Computed values

We ran HSEsol on Cl substituting for S (site 4 of 4) in In3GaS4Te2 [Cm] (1 in 12) and found that its DOS within ~0.4 eV of EF is 0.082 states/eV per atom.